Simulation summary

cubic Zr₄SrBa₃O₁₂ (Im-3m) | r²SCAN (remark: doubtful: it includes the strain energy of another functional's geometry) | alloy formation enthalpy from the Pm-3m parent compounds BaZrO₃ and SrZrO₃: 1.143 meV atom⁻¹